We ran BEEF-vdW, with its ensemble's spread on Heusler InHfPd2 and found that its formation enthalpy is -0.64 eV per atom.

When spinel Fe2MnO4 is calculated with rev-vdW-DF2, the formation enthalpy is -1.47 eV per atom. As measured, it has a formation enthalpy of -1229 kJ/mol (298 K).